Ir(MeCp)(cod) adsorbed on Ir(111) precovered with 3.7 N per nm², 1.61 nm² cell, cod: 1,5-cyclooctadiene by rev-vdW-DF2 → d_min(C–Ir), adsorbate C to surface Ir 2.26 Å, largest Ir-C bond length inside the adsorbate 2.37 Å, longest C-C bond length in the adsorbate 1.54 Å